Relaxed structures from a DFT study of the reaction O-H* + O-GeMe3* → (O)2GeMe2* + CH4 (later ligand exchange; following O-H* + GeMe4 → O-GeMe3* + CH4; the grafted Ge is bonded to one O of the surface) on amorphous SiO2 with 4.1 OH per nm²

They can include metastable forms, forms that only their symmetry keeps from distorting, and reference structures, such as a clean host or a free molecule. Many lattices were held, and may come from another functional. Learned potentials proposed many of the starting structures, and made any amorphous part.

A slab (3 C, 1 Ge, 20 H, 60 O and 29 Si atoms), relaxed in r2SCAN+rVV10 with the first 34 atoms held:
113
Lattice="12.0481 0 0 -0.1842 12.0409 0 0 0 25" pbc="T T F"
H 6.495 8.504 6
H 1.397 2.37 6.221
H 5.891 4.253 6.189
H 11.44 11.547 6.235
O 0.269 11.591 6.618
O 0.771 2.226 6.933
O 8.161 3.645 7.092
H 10.633 4.226 7.212
Si 6.606 3.958 7.436
Si 6.571 8.685 7.449
Si 0.771 0.764 7.654
O 7.192 10.182 7.744
H 2.94 4.14 7.884
Si 9.444 3.98 8.027
O 5.941 2.668 8.148
O 7.549 7.546 8.092
O 5.076 8.57 8.086
O 2.237 0.405 8.21
O 6.488 5.182 8.481
O 9.145 0.083 8.704
O 11.695 0.874 8.784
O 9.067 5.368 8.81
O 3.884 10.753 8.875
O 9.703 2.679 8.951
Si 7.654 6.183 8.968
Si 7.948 10.878 9.001
Si 3.326 0.06 9.347
Si 10.2 1.178 9.301
Si 4.285 9.267 9.312
O 8.806 9.659 9.647
O 2.968 8.441 9.835
O 6.863 11.426 10.101
O 5.329 9.28 10.562
O 2.308 11.819 10.685
Si 3.022 4.299 9.33
O 3.025 5.896 9.456
O 4.471 1.163 9.659
Si 5.364 2.513 9.665
O 4.391 3.749 9.992
O 1.815 3.599 10.156
O 7.312 6.43 10.53
Si 2.851 7.02 10.573
O 6.537 2.603 10.795
O 10.347 1.096 10.904
Si 9.193 9.471 11.217
O 1.406 6.785 11.27
O 11.736 3.281 11.535
O 10.666 10.022 11.511
O 4.135 7.029 11.582
Si 1.304 3.324 11.673
O 9.003 7.957 11.715
Si 7.102 11.486 11.702
O 9.042 3.18 11.752
Si 10.458 2.374 11.907
Si 4.965 8.399 11.914
Si 7.617 2.429 11.991
Si 7.661 7.072 11.965
Si 2.003 0.291 12.139
O 7.964 0.851 12.066
O 8.161 10.346 12.109
O 1.962 1.927 12.218
O 0.317 11.818 12.375
O 6.409 7.982 12.505
O 1.693 4.586 12.647
Si 1.165 6.135 12.747
O 5.844 11.306 12.702
Si 11.402 10.615 12.823
O 3.977 9.257 12.859
O 7.953 5.998 13.125
O 11.705 6.172 13.34
O 2.756 11.625 13.264
O 10.717 1.863 13.406
O 0.21 9.365 13.382
O 7.121 2.778 13.492
O 1.953 7.204 13.703
O 10.323 11.273 13.877
Si 3.359 10.279 13.956
H 7.954 10.271 14.328
H 4.342 3.187 14.408
Si 1.148 8.472 14.367
Si 5.948 11.257 14.35
Si 10.307 0.751 14.493
H 5.074 4.801 14.571
Si 8.302 6.281 14.704
O 9.697 7.123 14.75
O 7.13 10.251 14.833
O 6.238 0.721 14.896
O 8.775 1.081 14.911
Si 7.358 1.883 14.851
Si 11.213 6.576 14.87
O 2.273 9.508 14.886
O 4.561 10.697 14.94
C 4.507 4.025 15.089
H 6.961 8.031 15.199
H 3.534 4.434 15.374
O 7.112 7.104 15.429
O 0.132 7.783 15.422
O 8.62 4.912 15.487
O 11.305 0.953 15.75
H 7.975 4.211 15.745
O 11.356 5.325 15.874
H 10.533 4.821 15.973
O 7.118 2.865 16.102
H 11.26 0.342 16.487
Ge 5.44 3.437 16.682
H 4.435 1.117 16.796
H 6.378 5.683 17.376
C 4.621 1.902 17.53
C 5.91 4.853 17.908
H 3.669 2.205 17.973
H 5.267 1.511 18.317
H 5.007 5.219 18.401
H 6.594 4.472 18.668

A slab (3 C, 1 Ge, 20 H, 60 O and 29 Si atoms), relaxed in r2SCAN+rVV10 with the first 34 atoms held:
113
Lattice="12.0481 0 0 -0.1842 12.0409 0 0 0 25" pbc="T T F"
H 6.495 8.504 6
H 1.397 2.37 6.221
H 5.891 4.253 6.189
H 11.44 11.547 6.235
O 0.269 11.591 6.618
O 0.771 2.226 6.933
O 8.161 3.645 7.092
H 10.633 4.226 7.212
Si 6.606 3.958 7.436
Si 6.571 8.685 7.449
Si 0.771 0.764 7.654
O 7.192 10.182 7.744
H 2.94 4.14 7.884
Si 9.444 3.98 8.027
O 5.941 2.668 8.148
O 7.549 7.546 8.092
O 5.076 8.57 8.086
O 2.237 0.405 8.21
O 6.488 5.182 8.481
O 9.145 0.083 8.704
O 11.695 0.874 8.784
O 9.067 5.368 8.81
O 3.884 10.753 8.875
O 9.703 2.679 8.951
Si 7.654 6.183 8.968
Si 7.948 10.878 9.001
Si 3.326 0.06 9.347
Si 10.2 1.178 9.301
Si 4.285 9.267 9.312
O 8.806 9.659 9.647
O 2.968 8.441 9.835
O 6.863 11.426 10.101
O 5.329 9.28 10.562
O 2.308 11.819 10.685
Si 3.009 4.288 9.331
O 2.991 5.884 9.471
O 4.473 1.164 9.661
Si 5.367 2.516 9.67
O 4.382 3.748 9.991
O 1.802 3.567 10.145
O 7.314 6.416 10.534
Si 2.847 7.022 10.576
O 6.534 2.627 10.807
O 10.354 1.088 10.903
Si 9.2 9.466 11.212
O 1.403 6.81 11.288
O 10.695 9.972 11.482
O 11.734 3.264 11.577
O 4.135 7.027 11.576
Si 1.303 3.303 11.667
O 8.999 7.953 11.707
Si 7.112 11.488 11.706
O 9.053 3.173 11.789
Si 10.457 2.344 11.93
Si 4.961 8.4 11.91
O 7.97 0.86 12.032
Si 7.613 2.433 12.008
Si 7.652 7.08 11.962
Si 2.013 0.277 12.144
O 8.187 10.36 12.104
O 1.956 1.911 12.228
O 0.337 11.774 12.369
O 6.408 8.001 12.49
O 1.709 4.579 12.619
Si 1.178 6.122 12.746
O 5.869 11.329 12.731
Si 11.443 10.547 12.793
O 3.968 9.256 12.85
O 7.93 6.045 13.165
O 11.717 6.141 13.346
O 0.259 9.295 13.338
O 2.766 11.619 13.274
O 10.726 1.79 13.42
O 7.129 2.757 13.519
O 1.978 7.151 13.734
O 10.37 11.18 13.854
Si 3.372 10.273 13.961
Si 1.182 8.442 14.37
Si 5.954 11.287 14.384
Si 10.294 0.634 14.47
H 8.016 10.412 14.505
Si 8.251 6.475 14.715
O 9.709 7.213 14.706
O 8.743 0.918 14.8
H 0.631 2.834 14.838
Si 11.193 6.598 14.843
Si 7.395 1.852 14.869
O 2.29 9.488 14.89
O 7.132 10.269 14.866
O 4.574 10.681 14.942
O 6.225 0.74 14.963
H 7.033 8.344 15.136
H 2.049 3.863 15.159
O 7.118 7.404 15.365
O 0.152 7.759 15.425
C 1.266 3.257 15.618
O 8.394 5.129 15.624
O 11.208 0.689 15.803
O 11.114 5.329 15.828
H 9.329 4.988 15.879
H 7.611 3.718 16.032
H 1.736 2.433 16.16
O 7.387 2.772 16.173
H 10.97 1.313 16.493
Ge 0.209 4.318 16.84
H 1.885 6.167 17.24
H 10.127 2.979 17.284
C 10.979 3.299 17.893
C 1.247 5.567 17.891
H 11.452 2.425 18.351
H 0.586 6.233 18.448
H 1.881 5.023 18.595
H 10.579 3.92 18.697

A slab (3 C, 1 Ge, 20 H, 60 O and 29 Si atoms), relaxed in r2SCAN+rVV10 with the first 34 atoms held:
113
Lattice="12.0481 0 0 -0.1842 12.0409 0 0 0 25" pbc="T T F"
H 6.495 8.504 6
H 1.397 2.37 6.221
H 5.891 4.253 6.189
H 11.44 11.547 6.235
O 0.269 11.591 6.618
O 0.771 2.226 6.933
O 8.161 3.645 7.092
H 10.633 4.226 7.212
Si 6.606 3.958 7.436
Si 6.571 8.685 7.449
Si 0.771 0.764 7.654
O 7.192 10.182 7.744
H 2.94 4.14 7.884
Si 9.444 3.98 8.027
O 5.941 2.668 8.148
O 7.549 7.546 8.092
O 5.076 8.57 8.086
O 2.237 0.405 8.21
O 6.488 5.182 8.481
O 9.145 0.083 8.704
O 11.695 0.874 8.784
O 9.067 5.368 8.81
O 3.884 10.753 8.875
O 9.703 2.679 8.951
Si 7.654 6.183 8.968
Si 7.948 10.878 9.001
Si 3.326 0.06 9.347
Si 10.2 1.178 9.301
Si 4.285 9.267 9.312
O 8.806 9.659 9.647
O 2.968 8.441 9.835
O 6.863 11.426 10.101
O 5.329 9.28 10.562
O 2.308 11.819 10.685
Si 3.011 4.29 9.331
O 2.991 5.885 9.47
O 4.472 1.165 9.662
Si 5.367 2.517 9.67
O 4.384 3.749 9.99
O 1.806 3.569 10.148
O 7.316 6.419 10.534
Si 2.847 7.022 10.577
O 6.535 2.626 10.807
O 10.356 1.091 10.902
Si 9.197 9.468 11.213
O 1.405 6.806 11.292
O 10.69 9.984 11.484
O 11.734 3.27 11.568
O 4.137 7.026 11.575
Si 1.303 3.306 11.669
O 9.001 7.955 11.709
Si 7.111 11.49 11.705
O 9.051 3.175 11.786
Si 10.457 2.351 11.925
Si 4.963 8.399 11.91
O 7.971 0.86 12.031
Si 7.613 2.433 12.01
Si 7.655 7.079 11.965
Si 2.015 0.28 12.142
O 8.186 10.362 12.106
O 1.954 1.913 12.228
O 0.339 11.778 12.374
O 6.409 7.998 12.491
O 1.71 4.577 12.626
O 5.868 11.328 12.729
Si 1.182 6.12 12.752
O 3.967 9.255 12.849
Si 11.441 10.552 12.792
O 7.939 6.04 13.162
O 0.259 9.3 13.334
O 2.766 11.624 13.275
O 10.735 1.796 13.412
O 11.725 6.142 13.358
O 7.126 2.757 13.518
O 1.984 7.156 13.735
O 10.385 11.185 13.877
Si 3.375 10.275 13.957
Si 1.183 8.443 14.364
Si 5.958 11.284 14.384
Si 10.297 0.656 14.471
H 8.011 10.389 14.474
Si 8.266 6.453 14.716
O 9.717 7.205 14.71
O 8.75 0.94 14.798
Si 7.39 1.858 14.875
Si 11.202 6.594 14.86
O 2.283 9.502 14.886
O 7.135 10.262 14.859
O 4.575 10.68 14.941
O 6.23 0.735 14.961
H 0.746 2.814 15.073
H 7.036 8.311 15.145
H 2.055 4.009 15.259
O 7.127 7.372 15.373
O 0.154 7.774 15.425
O 8.422 5.1 15.608
O 11.156 0.831 15.835
C 1.356 3.362 15.792
H 9.354 4.963 15.88
O 11.137 5.336 15.852
H 11.839 0.187 16.032
H 7.614 3.709 16.053
O 7.339 2.775 16.177
H 1.938 2.645 16.379
Ge 0.221 4.402 16.965
H 1.822 6.338 17.296
H 10.358 2.797 17.386
C 11.005 3.399 18.027
C 1.2 5.742 17.965
H 0.509 6.403 18.49
H 10.396 4.083 18.621
H 11.533 2.723 18.704
H 1.847 5.253 18.697

A slab (3 C, 1 Ge, 20 H, 60 O and 29 Si atoms), relaxed in r2SCAN+rVV10 with the first 34 atoms held:
113
Lattice="12.0481 0 0 -0.1842 12.0409 0 0 0 25" pbc="T T F"
H 6.495 8.504 6
H 1.397 2.37 6.221
H 5.891 4.253 6.189
H 11.44 11.547 6.236
O 0.269 11.59 6.618
O 0.771 2.226 6.933
O 8.161 3.645 7.092
H 10.634 4.226 7.212
Si 6.606 3.958 7.436
Si 6.571 8.685 7.449
Si 0.771 0.764 7.654
O 7.192 10.182 7.744
H 2.94 4.14 7.884
Si 9.444 3.98 8.027
O 5.941 2.668 8.148
O 7.549 7.546 8.092
O 5.076 8.57 8.086
O 2.237 0.405 8.21
O 6.488 5.182 8.481
O 9.145 0.083 8.704
O 11.695 0.874 8.784
O 9.067 5.368 8.81
O 3.884 10.753 8.875
O 9.703 2.679 8.951
Si 7.654 6.183 8.968
Si 7.948 10.878 9
Si 3.326 0.06 9.346
Si 10.2 1.178 9.301
Si 4.285 9.267 9.312
O 8.806 9.659 9.647
O 2.968 8.441 9.835
O 6.863 11.426 10.101
O 5.329 9.28 10.562
O 2.308 11.819 10.685
Si 3.013 4.292 9.331
O 2.995 5.888 9.469
O 4.472 1.165 9.662
Si 5.367 2.517 9.671
O 4.385 3.75 9.99
O 1.808 3.574 10.15
O 7.315 6.418 10.535
Si 2.847 7.022 10.578
O 6.534 2.625 10.81
O 10.359 1.095 10.903
Si 9.197 9.465 11.212
O 1.407 6.805 11.294
O 10.691 9.978 11.481
O 11.734 3.28 11.562
O 4.136 7.028 11.579
Si 1.303 3.309 11.669
O 8.999 7.953 11.71
Si 7.112 11.49 11.704
O 9.052 3.178 11.785
Si 10.461 2.358 11.922
Si 4.962 8.401 11.911
O 7.978 0.859 12.024
Si 7.616 2.431 12.008
Si 7.653 7.077 11.965
Si 2.011 0.28 12.142
O 8.184 10.358 12.106
O 1.95 1.914 12.226
O 0.334 11.778 12.366
O 6.408 7.998 12.493
O 1.707 4.576 12.632
O 5.87 11.333 12.729
Si 1.18 6.121 12.755
Si 11.442 10.55 12.79
O 3.969 9.259 12.85
O 7.935 6.039 13.163
O 0.262 9.301 13.332
O 2.763 11.624 13.273
O 10.743 1.81 13.411
O 11.721 6.145 13.359
O 7.136 2.746 13.521
O 1.981 7.156 13.738
O 10.372 11.18 13.862
Si 3.373 10.278 13.959
Si 1.183 8.447 14.366
H 7.996 10.357 14.42
Si 5.959 11.279 14.382
Si 10.312 0.656 14.451
Si 8.262 6.453 14.717
O 9.711 7.21 14.708
O 8.758 0.909 14.786
O 7.136 10.25 14.848
Si 7.408 1.841 14.872
Si 11.198 6.603 14.857
O 2.286 9.499 14.888
O 4.575 10.683 14.941
O 6.244 0.725 14.97
H 0.827 2.853 15.142
H 7.018 8.3 15.136
H 2.088 4.1 15.333
O 7.121 7.366 15.378
O 0.149 7.781 15.426
O 8.425 5.102 15.614
O 11.258 0.862 15.754
C 1.403 3.436 15.862
H 9.359 4.968 15.878
O 11.132 5.348 15.856
H 7.642 3.696 16.043
O 7.381 2.759 16.176
H 11.298 0.153 16.399
H 1.992 2.746 16.471
Ge 0.212 4.449 16.998
H 10.394 2.787 17.363
H 1.795 6.389 17.393
C 10.992 3.413 18.026
C 1.119 5.816 18.029
H 0.393 6.496 18.478
H 10.333 4.079 18.587
H 11.516 2.767 18.733
H 1.701 5.346 18.825

A slab (3 C, 1 Ge, 20 H, 60 O and 29 Si atoms), relaxed in r2SCAN+rVV10 with the first 34 atoms held:
113
Lattice="12.0481 0 0 -0.1842 12.0409 0 0 0 27.5" pbc="T T F"
H 6.495 8.504 6
H 1.397 2.37 6.221
H 5.891 4.253 6.189
H 11.44 11.547 6.236
O 0.269 11.59 6.618
O 0.771 2.226 6.933
O 8.161 3.645 7.092
H 10.634 4.226 7.212
Si 6.606 3.958 7.436
Si 6.571 8.685 7.449
Si 0.771 0.764 7.654
O 7.192 10.182 7.744
H 2.94 4.14 7.884
Si 9.444 3.98 8.027
O 5.941 2.668 8.148
O 7.549 7.546 8.092
O 5.076 8.57 8.086
O 2.237 0.405 8.21
O 6.488 5.182 8.481
O 9.145 0.083 8.704
O 11.695 0.874 8.784
O 9.067 5.368 8.81
O 3.884 10.753 8.875
O 9.703 2.679 8.951
Si 7.654 6.183 8.968
Si 7.948 10.878 9
Si 3.326 0.06 9.346
Si 10.2 1.178 9.301
Si 4.285 9.267 9.312
O 8.806 9.659 9.647
O 2.968 8.441 9.835
O 6.863 11.426 10.101
O 5.329 9.28 10.562
O 2.308 11.819 10.685
Si 3.013 4.292 9.331
O 2.994 5.887 9.47
O 4.472 1.165 9.662
Si 5.367 2.517 9.672
O 4.386 3.75 9.99
O 1.808 3.574 10.15
O 7.315 6.418 10.534
Si 2.848 7.022 10.578
O 6.533 2.624 10.812
O 10.358 1.095 10.903
Si 9.198 9.466 11.212
O 1.407 6.805 11.294
O 10.691 9.981 11.48
O 11.733 3.279 11.56
O 4.136 7.028 11.579
Si 1.302 3.31 11.669
O 9.001 7.954 11.709
Si 7.113 11.49 11.704
O 9.05 3.179 11.785
Si 10.459 2.359 11.92
Si 4.963 8.4 11.911
O 7.979 0.859 12.025
Si 7.616 2.431 12.01
Si 7.654 7.078 11.964
Si 2.012 0.282 12.142
O 8.184 10.358 12.105
O 1.951 1.915 12.227
O 0.334 11.782 12.367
O 6.41 7.998 12.493
O 1.705 4.578 12.631
O 5.872 11.334 12.731
Si 1.179 6.122 12.755
Si 11.443 10.553 12.789
O 3.971 9.258 12.851
O 7.936 6.038 13.161
O 0.266 9.303 13.326
O 2.765 11.624 13.27
O 10.741 1.811 13.409
O 11.719 6.149 13.357
O 7.138 2.744 13.524
O 1.98 7.156 13.739
O 10.375 11.181 13.865
Si 3.374 10.279 13.957
Si 1.183 8.45 14.362
H 7.997 10.355 14.429
Si 5.96 11.279 14.384
Si 10.314 0.658 14.452
Si 8.262 6.45 14.716
O 9.708 7.213 14.706
O 8.76 0.908 14.791
Si 7.41 1.841 14.876
Si 11.196 6.608 14.855
O 2.287 9.501 14.887
O 7.134 10.247 14.851
O 4.574 10.686 14.941
O 6.245 0.724 14.975
H 0.831 2.877 15.126
H 7.017 8.296 15.139
H 2.105 4.111 15.318
O 7.119 7.361 15.377
O 0.146 7.789 15.422
O 8.43 5.099 15.609
O 11.265 0.869 15.751
C 1.415 3.451 15.846
H 9.364 4.968 15.876
O 11.136 5.355 15.857
H 7.643 3.695 16.048
O 7.382 2.758 16.18
H 11.315 0.16 16.395
H 2 2.753 16.45
Ge 0.234 4.468 16.99
H 10.43 2.797 17.372
H 1.815 6.413 17.379
C 11.032 3.424 18.031
C 1.139 5.839 18.015
H 0.411 6.518 18.462
H 10.376 4.085 18.601
H 11.568 2.776 18.729
H 1.722 5.372 18.812

A slab (3 C, 1 Ge, 20 H, 60 O and 29 Si atoms), relaxed in r2SCAN+rVV10 with the first 34 atoms held:
113
Lattice="12.0481 0 0 -0.1842 12.0409 0 0 0 27.5" pbc="T T F"
H 6.495 8.504 6
H 1.397 2.37 6.221
H 5.891 4.253 6.189
H 11.44 11.547 6.236
O 0.269 11.59 6.618
O 0.771 2.226 6.933
O 8.161 3.645 7.092
H 10.634 4.226 7.212
Si 6.606 3.958 7.436
Si 6.571 8.685 7.449
Si 0.771 0.764 7.654
O 7.192 10.182 7.744
H 2.94 4.14 7.884
Si 9.444 3.98 8.027
O 5.941 2.668 8.148
O 7.549 7.546 8.092
O 5.076 8.57 8.086
O 2.237 0.405 8.21
O 6.488 5.182 8.481
O 9.145 0.083 8.704
O 11.695 0.874 8.784
O 9.067 5.368 8.81
O 3.884 10.753 8.875
O 9.703 2.679 8.951
Si 7.654 6.183 8.968
Si 7.948 10.878 9
Si 3.326 0.06 9.346
Si 10.2 1.178 9.301
Si 4.285 9.267 9.312
O 8.806 9.659 9.647
O 2.968 8.441 9.835
O 6.863 11.426 10.101
O 5.329 9.28 10.562
O 2.308 11.819 10.685
Si 3.016 4.293 9.332
O 3.01 5.89 9.465
O 4.473 1.163 9.664
Si 5.369 2.515 9.673
O 4.387 3.748 9.993
O 1.809 3.59 10.161
O 7.314 6.423 10.534
Si 2.854 7.02 10.577
O 6.533 2.62 10.814
O 10.354 1.09 10.902
Si 9.199 9.47 11.212
O 1.415 6.792 11.291
O 10.69 9.992 11.48
O 11.733 3.27 11.563
O 4.139 7.029 11.581
Si 1.301 3.312 11.678
O 9.004 7.957 11.707
Si 7.112 11.489 11.706
O 9.05 3.175 11.787
Si 10.458 2.351 11.923
Si 4.965 8.402 11.912
O 7.974 0.857 12.037
Si 7.615 2.43 12.015
Si 7.656 7.085 11.961
Si 2.017 0.285 12.141
O 8.186 10.36 12.107
O 1.958 1.917 12.228
O 0.34 11.786 12.374
O 6.412 8.005 12.494
O 1.696 4.572 12.653
O 5.873 11.324 12.735
Si 1.179 6.12 12.756
Si 11.443 10.559 12.788
O 3.97 9.258 12.853
O 7.935 6.045 13.159
O 11.71 6.167 13.337
O 0.266 9.305 13.319
O 2.767 11.629 13.275
O 10.735 1.797 13.407
O 7.138 2.75 13.528
O 1.977 7.161 13.736
O 10.394 11.188 13.879
Si 3.377 10.281 13.957
Si 1.182 8.453 14.357
Si 5.964 11.276 14.388
Si 10.316 0.662 14.477
H 8.008 10.366 14.47
Si 8.263 6.458 14.711
O 9.704 7.231 14.697
O 8.772 0.941 14.823
Si 11.193 6.617 14.835
Si 7.408 1.851 14.884
O 2.281 9.509 14.885
O 7.134 10.245 14.863
O 4.576 10.684 14.945
O 6.253 0.723 14.972
H 7.022 8.295 15.165
O 7.121 7.356 15.39
O 0.14 7.795 15.417
O 8.44 5.101 15.597
O 11.188 0.825 15.834
H 9.387 4.906 15.752
O 11.168 5.339 15.81
H 11.933 0.234 15.964
H 7.613 3.71 16.048
O 7.346 2.776 16.183
H 1.891 4.437 17.023
H 1.844 6.198 17.262
H 11.203 2.709 17.409
C 1.484 5.24 17.641
Ge 11.6 5.192 17.596
H 9.727 3.526 17.951
C 10.814 3.492 18.061
H 11.182 7.645 18.085
H 9.672 6.711 18.196
C 10.738 6.712 18.436
H 1.844 5.111 18.664
H 11.045 3.239 19.098
H 10.848 6.655 19.521

A slab (3 C, 1 Ge, 20 H, 60 O and 29 Si atoms), relaxed in r2SCAN+rVV10 with the first 34 atoms held:
113
Lattice="12.0481 0 0 -0.1842 12.0409 0 0 0 27.5" pbc="T T F"
H 6.495 8.504 6
H 1.397 2.37 6.221
H 5.891 4.253 6.189
H 11.44 11.547 6.236
O 0.269 11.59 6.618
O 0.771 2.226 6.933
O 8.161 3.645 7.092
H 10.634 4.226 7.212
Si 6.606 3.958 7.436
Si 6.571 8.685 7.449
Si 0.771 0.764 7.654
O 7.192 10.182 7.744
H 2.94 4.14 7.884
Si 9.444 3.98 8.027
O 5.941 2.668 8.148
O 7.549 7.546 8.092
O 5.076 8.57 8.086
O 2.237 0.405 8.21
O 6.488 5.182 8.481
O 9.145 0.083 8.704
O 11.695 0.874 8.784
O 9.067 5.368 8.81
O 3.884 10.753 8.875
O 9.703 2.679 8.951
Si 7.654 6.183 8.968
Si 7.948 10.878 9
Si 3.326 0.06 9.346
Si 10.2 1.178 9.301
Si 4.285 9.267 9.312
O 8.806 9.659 9.647
O 2.968 8.441 9.835
O 6.863 11.426 10.101
O 5.329 9.28 10.562
O 2.308 11.819 10.685
Si 3.017 4.297 9.333
O 3.008 5.893 9.47
O 4.471 1.164 9.664
Si 5.366 2.515 9.667
O 4.389 3.75 9.992
O 1.813 3.594 10.162
O 7.324 6.413 10.54
Si 2.847 7.023 10.583
O 6.542 2.613 10.792
O 10.357 1.095 10.902
Si 9.194 9.469 11.215
O 1.408 6.794 11.299
O 10.678 10.006 11.49
O 11.738 3.281 11.558
O 4.133 7.033 11.587
Si 1.306 3.323 11.68
O 9.003 7.955 11.714
Si 7.11 11.494 11.703
O 9.053 3.181 11.769
Si 10.463 2.363 11.915
Si 4.965 8.403 11.913
O 7.98 0.859 12.042
Si 7.62 2.433 11.992
Si 7.658 7.075 11.972
Si 2.016 0.293 12.139
O 8.173 10.355 12.108
O 1.961 1.925 12.227
O 0.333 11.808 12.379
O 6.412 7.998 12.492
O 1.701 4.582 12.657
O 5.863 11.34 12.722
Si 1.182 6.13 12.772
Si 11.427 10.588 12.796
O 3.979 9.267 12.854
O 7.934 6.046 13.185
O 0.255 9.343 13.335
O 2.771 11.639 13.271
O 10.733 1.822 13.404
O 11.723 6.151 13.38
O 7.119 2.775 13.49
O 1.973 7.194 13.731
O 10.361 11.229 13.867
Si 3.382 10.291 13.956
Si 1.176 8.481 14.363
H 8.009 10.388 14.408
Si 5.961 11.298 14.374
Si 10.293 0.7 14.478
Si 8.255 6.495 14.731
O 9.704 7.262 14.7
O 8.759 1.018 14.846
O 7.153 10.29 14.845
O 6.238 0.748 14.949
Si 7.371 1.894 14.855
Si 11.193 6.642 14.861
O 2.286 9.53 14.886
O 4.583 10.697 14.941
H 7.051 8.388 15.122
O 7.134 7.453 15.372
O 0.137 7.828 15.418
O 8.413 5.189 15.685
H -0.003 0.553 15.88
O 11.135 0.854 15.853
O 11.167 5.416 15.903
H 7.493 3.787 15.964
O 7.232 2.855 16.123
Ge 9.732 5.141 16.949
H 10.143 2.667 16.957
H 5.384 4.551 17.442
H 6.221 6.119 17.505
H 9.413 7.577 17.514
C 9.866 3.397 17.716
C 5.878 5.269 18.094
C 9.51 6.667 18.108
H 8.916 3.109 18.165
H 10.644 3.427 18.482
H 6.726 4.776 18.573
H 8.614 6.545 18.718
H 10.384 6.753 18.757
H 5.184 5.609 18.862

A slab (2 C, 1 Ge, 16 H, 60 O and 29 Si atoms), relaxed in r2SCAN+rVV10 with the first 34 atoms held:
108
Lattice="12.0481 0 0 -0.1842 12.0409 0 0 0 27.5" pbc="T T F"
H 6.495 8.504 6
H 1.397 2.37 6.221
H 5.891 4.253 6.189
H 11.44 11.547 6.236
O 0.269 11.59 6.618
O 0.771 2.226 6.933
O 8.161 3.645 7.092
H 10.634 4.226 7.212
Si 6.606 3.958 7.436
Si 6.571 8.685 7.449
Si 0.771 0.764 7.654
O 7.192 10.182 7.744
H 2.94 4.14 7.884
Si 9.444 3.98 8.027
O 5.941 2.668 8.148
O 7.549 7.546 8.092
O 5.076 8.57 8.086
O 2.237 0.405 8.21
O 6.488 5.182 8.481
O 9.145 0.083 8.704
O 11.695 0.874 8.784
O 9.067 5.368 8.81
O 3.884 10.753 8.875
O 9.703 2.679 8.951
Si 7.654 6.183 8.968
Si 7.948 10.878 9
Si 3.326 0.06 9.346
Si 10.2 1.178 9.301
Si 4.285 9.267 9.312
O 8.806 9.659 9.647
O 2.968 8.441 9.835
O 6.863 11.426 10.101
O 5.329 9.28 10.562
O 2.308 11.819 10.685
Si 3.017 4.298 9.331
O 3.008 5.894 9.467
O 4.471 1.164 9.662
Si 5.366 2.516 9.667
O 4.388 3.75 9.99
O 1.81 3.596 10.159
O 7.326 6.414 10.54
Si 2.847 7.022 10.581
O 6.541 2.616 10.794
O 10.356 1.094 10.902
Si 9.196 9.47 11.214
O 1.408 6.792 11.297
O 10.682 10.004 11.483
O 11.739 3.279 11.558
O 4.134 7.031 11.584
Si 1.307 3.322 11.678
O 9.003 7.957 11.716
Si 7.113 11.494 11.703
O 9.054 3.182 11.766
Si 10.463 2.362 11.915
Si 4.964 8.402 11.913
O 7.977 0.861 12.041
Si 7.621 2.436 11.992
Si 7.658 7.076 11.972
Si 2.017 0.294 12.138
O 8.179 10.359 12.107
O 1.964 1.926 12.224
O 0.334 11.81 12.375
O 6.411 7.998 12.492
O 1.703 4.581 12.654
O 5.866 11.335 12.721
Si 1.184 6.129 12.77
Si 11.432 10.585 12.788
O 3.975 9.267 12.85
O 7.934 6.045 13.184
O 0.263 9.34 13.322
O 2.771 11.64 13.27
O 10.73 1.818 13.403
O 11.725 6.151 13.38
O 7.126 2.778 13.493
O 1.975 7.191 13.73
O 10.366 11.222 13.863
Si 3.381 10.292 13.953
Si 1.179 8.481 14.357
H 8.015 10.395 14.425
Si 5.962 11.297 14.372
Si 10.294 0.691 14.474
Si 8.255 6.488 14.731
O 9.703 7.258 14.701
O 8.76 1.008 14.843
O 7.153 10.29 14.849
O 6.237 0.75 14.943
Si 7.375 1.89 14.855
Si 11.195 6.646 14.86
O 2.285 9.531 14.883
O 4.584 10.695 14.937
H 7.048 8.373 15.125
O 7.133 7.439 15.378
O 0.136 7.836 15.413
O 8.42 5.178 15.682
O 11.138 0.842 15.848
H 12.027 0.486 15.894
O 11.175 5.424 15.907
H 7.511 3.779 15.957
O 7.246 2.849 16.126
Ge 9.74 5.131 16.944
H 10.171 2.654 16.961
H 9.368 7.556 17.53
C 9.894 3.39 17.715
C 9.475 6.641 18.113
H 8.951 3.099 18.176
H 10.679 3.434 18.474
H 8.57 6.491 18.705
H 10.332 6.738 18.783
